Calculated properties

harmonic transition-state theory on r²SCAN+rVV10//rev-vdW-DF2 gives the reaction CH3N(CH3)CHC(CH3)(O)O* → CH3N(CH)CH3* + CH3C(O)O* on Cu(111) (remark: the same calculation in rev-vdW-DF2 missed its lab check on barriers) a log10(k$_{f}$/s⁻¹) at 200 °C of 7.0, a log10(k$_{f}$/s⁻¹) at 300 °C of 8.1, a log10(k$_{f}$/s⁻¹) at 400 °C of 8.9 and a log10 of the site-normalized backward rate constant in s⁻¹ at unit coverages, 300 °C of 0.5.
harmonic transition-state theory on rev-vdW-DF2 predicts that the reaction CHNC(CH3)NC* + O* → CNC(CH3)NC* + OH* on Ru(0001) (remark: this method missed its lab check on barriers) has a log10 of the forward rate constant in site⁻¹ s⁻¹ at 200 °C and unit coverages of -2.9, a log10 of the forward rate constant in site⁻¹ s⁻¹ at 300 °C and unit coverages of -0.1, a log10 of the forward rate constant in site⁻¹ s⁻¹ at 400 °C and unit coverages of 1.9 and a log10 of the site-normalized backward rate constant in s⁻¹ at unit coverages, 300 °C of 2.7.
harmonic transition-state theory on rev-vdW-DF2 predicts that the reaction Mo(NH)(PF3)3* → MoN(PF3)3* + H* on Mo/N-terminated β-Mo2N(001) (remark: this method missed its lab check on barriers) has a log10(k$_{f}$/s⁻¹) at 200 °C of 2.8, a log10(k$_{f}$/s⁻¹) at 300 °C of 4.7 and a log10(k$_{f}$/s⁻¹) at 400 °C of 6.1.
harmonic transition-state theory on RPBE//rev-vdW-DF2 gives CH$_{2}$C(O)CHC(CH)O(a) → CH$_{2}$C(O)CHC(C)O(a) + H(a) on the Mo(111) facet a log10(k$_{f}$/s⁻¹) at 200 °C of 8.3, a log10(k$_{f}$/s⁻¹) at 300 °C of 9.1, a log10(k$_{f}$/s⁻¹) at 400 °C of 9.7 and a log10 of the site-normalized backward rate constant in s⁻¹ at unit coverages, 300 °C of 3.4.